Within r2SCAN ΔSCF on r2SCAN+rVV10 geometries, a C atom (bonded to 2 F and C, and to Si of the surface) of intact adsorbed hexafluorobutadiene on bare Si0.5Ge0.5(100), with buckled dimers (p(2×2)) (coverage 0.82 per nm²) (remark: its lab check passed, but had no case like this; one random arrangement of the alloy) is found to have a C 1s core ionization energy (relative to the vacuum level of the surface with no adsorbate, calibrated using one experimental peak) of 293.51 eV.
Zr-doped wurtzite ZnO with Zr on 4.17% of cation sites and charge-compensating vacancies on 4.17% of cation sites (stress-free, one quasi-random Zn44Zr2O48 cell, uniform polarization reversal through the layered hexagonal structure) was studied in DFT (PBEsol) (remark: not checked against measurements), where its barrier height for polarization switching equals 86.6 meV per formula unit, its ΔE(reversed − initial), same dopant site occupancy equals 13.0 meV per formula unit and its P<sub>sp</sub> (half the switching charge along c) equals 77.7 μC/cm².
A Si-site vacancy adjacent to Ti incorporated on the Hf sublattice (V<sub>Si</sub>–Ti<sub>Hf</sub>) in hafnium silicate (I4<sub>1</sub>/amd) (charge -1, spin 1/2, about C2v symmetry, nucleus: Ti with 6 O at 1.75 to 2.37 Å, part of the defect, 3.43 Å from the atom with the most spin) was studied in hybrid DFT (HSE06), where its net spin within the atom's Voronoi cell equals 0.000 electrons.
The recoil ejection of HfF2 from the surface of initially bare monoclinic HfO2(-111), then modified (O replaced by 2 F: 10.7 per nm²) (kick along the outward normal to the group HfF2 as a whole, which has 4 Hf-F bonds to the surface and whose Hf lies 1.63 Å below the highest atom, 1.31 nm² cell at 0 K) was studied in DFT (r2SCAN) (remark: not checked against measurements), where its neutral HfF<sub>2</sub> removal energy at frozen geometry equals 15.72 eV.
Within LAK on r2SCAN geometries, a Zn atom (bonded to 4 O; 3.49 Å from the defect) at an O vacancy holding one H (charge -1; as H on metal; the missing O was bonded to 3 In; nearest metals In at 1.7 Å, In at 1.7 Å, In at 2.2 Å, Zn at 3.1 Å and Zn at 3.3 Å) in amorphous InGaZnO<sub>4</sub> with a low mass density of 4.75 g cm⁻³ (remark: such values missed their lab check; a learned potential made the glass; it may ionize in a larger cell; metals trap two of the electrons, and in HSE06 such forms are almost never as stable as charge +1) is found to have a ⁶⁷Zn quadrupolar coupling constant C_Q of -41.0 MHz.
CH<sub>2</sub>C(CH)N(ads) → CH<sub>2</sub>CN(ads) + CH(ads) on η2-phase CuAl(001), Al/Cu-terminated, Miller indices referred to axes b < c < a was studied in rev-vdW-DF2 (remark: not checked against measurements; the surface itself rearranges), where its reaction energy E<sub>rxn</sub>, non-interacting separate adsorbates equals -0.06 eV.
Within DFT (r2SCAN), gallium-doped ZnTe (F-43m) with a dopant concentration of 5.6×10²⁰ atoms/cm³ (3.12% of the zinc replaced) (periodic array of neutral dopants, at the undoped r2SCAN+rVV10 lattice, no spin-orbit coupling) (remark: not checked against measurements; its carriers are neither clearly free nor bound) is found to have a L-valley offset from the conduction band edge in the undoped material of 0.355 eV.
The etch step Cl2(g) → Cl (held as an anion, near the surface but with no covalent bond to it) + Cl (on its neighbour Si), with the surface's Si-Si parted (the first reaction of Cl2 near the Si-Si back bond of (*Si)2(*SiH)SiCl) on Si(100)-(2×1), with one H on each dimer atom (1.18 nm² cell) was studied in HSE06-D3(BJ)//r2SCAN+rVV10 (remark: not checked against measurements; a structure isn't fully relaxed), where its pre-reaction adsorption energy, negative for a bound state equals -0.30 eV and its energy of reaction, separated reactants to product equals -0.41 eV.
Within harmonic transition-state theory on r2SCAN+rVV10//rev-vdW-DF2, F atom transfer from adsorbed AlCl₂F to the Al-terminated NiAl(100) surface, leaving AlCl₂* (remark: the same calculation in rev-vdW-DF2 missed its lab check on barriers) is found to have a log₁₀ of the forward rate constant k<sub>f</sub> (s⁻¹) at 200 °C of 6.8, a log₁₀ of the forward rate constant k<sub>f</sub> (s⁻¹) at 300 °C of 7.9, a log₁₀ of the forward rate constant k<sub>f</sub> (s⁻¹) at 400 °C of 8.7, a common logarithm of the rate constant of the back reaction in s⁻¹ per site, at 300 °C and unit coverages of 8.9 and a log10 of the reactive sticking coefficient at 300 °C of 0.0.
An O atom (neighbours Ga at 1.82 Å (which has 4 O), Ga at 1.84 Å (4 O); 3.78 Å from the defect) at an O vacancy (charge 0; the missing O was bonded to 2 In and 1 Ga; nearest metals In at 1.6 Å, Ga at 1.8 Å, In at 2.7 Å, Ga at 3.0 Å and Ga at 3.3 Å) in amorphous In-Ga oxide (In:Ga = 1:2) (1 eV broadening, energy scale calibrated to ZnO's measured peak) was studied in r2SCAN with half a core hole (remark: not checked against measurements; a learned potential made the glass), where its O K-edge absorption cross section at the 1st of 2 peaks equals 1.22 Mb and its O K-edge XANES peak height (absolute cross section, 2nd of 2 peaks) equals 0.45 Mb.
Within RPBE on r2SCAN+rVV10 geometries, a slab of hexagonal wurtzite Al<sub>0.67</sub>Sc<sub>0.33</sub>N(0001) in contact on both sides with the (0001) surface of short-circuited ruthenium electrodes (8 cation planes thick, ordered alloy with zigzag chains of the rarer cation, hcp Ru strained to fit the film, abrupt single-domain model, with 1/3 N removed for each outermost cation at its top interface, polarized away from the top interface) (remark: not checked against measurements) is found to have a ΔΦ<sub>Bn</sub> (top interface, vs. stoichiometric interface) of -0.10 eV.
Within rev-vdW-DF2, the reaction Co(acac)* → Co(CH3C(O)CC(CH3)O)* + H* on Co/Si-terminated CoSi2(110) (acac: acetylacetonate) (remark: this method missed its lab check; the surface itself rearranges; DFT didn't follow the whole path) is found to have an energy barrier for the surface reaction from the adsorbed initial state of 0.65 eV.